tetragonal Pd<sub>2</sub>YSi<sub>2</sub>(102) surface (I4/mmm, tetragonal) | r2SCAN+rVV10 | surface energy 1.8 J/m²
hexagonal Zn<sub>3</sub>Pt<sub>2</sub>Gd(10-10) surface (P6/mmm, hexagonal) | DFT (r2SCAN) | surface energy 1.4 J/m²
triclinic InZn<sub>3</sub>CuS<sub>5</sub>(011) surface (P1, triclinic) | DFT (r2SCAN) | surface energy 0.5 J/m²
Mg2GeO4 (Fd-3m), (310) surface | r2SCAN+rVV10 | surface energy 2.2 J/m²
rhombohedral Ag<sub>3</sub>NSeO<sub>3</sub>(10-14) surface (R3c, rhombohedral) | DFT (r2SCAN) (remark: may be polar) | surface energy 0.6 J/m²
CdCrO4 (Cmcm), (111) surface, no spin | DFT (r2SCAN) | surface energy 0.6 J/m²
monoclinic Sn<sub>7</sub>AuAg<sub>16</sub>Te<sub>8</sub>S<sub>16</sub>(100) surface (Cm, monoclinic) | r2SCAN+rVV10 | surface energy 0.4 J/m²
hexagonal EuPr(20-23) surface (P-6m2, hexagonal) | DFT (r2SCAN) | surface energy 0.7 J/m²